DFT results

PBEsol predicts that Fr2MoCuI6 [Fm-3m] (at 0.5 GPa) (remark: not the ground state) has a total magnetic moment per atom of 0.3 μB per atom. HSE06+D3(BJ) predicts that LiAsCO [Cmcm] has an average electron effective mass of 0.77 m_0. PBEsol predicts that BaSr2CaS4 [No. 65] has an average high-frequency dielectric constant of 5.030 and a polarization-averaged long-wavelength refractive index of 2.243. MACE-MPA-0 (machine-learned potential) predicts that Hf3SnSe8 [P2] has a G_VRH of 19.53 GPa, a VRH Young's modulus of 51.10 GPa, a ν (Hill average) of 0.308, an isotropic aggregate VP of 3.185 km/s, an isotropic aggregate VS of 1.678 km/s and a Debye temperature derived from elastic moduli of 189.4 K.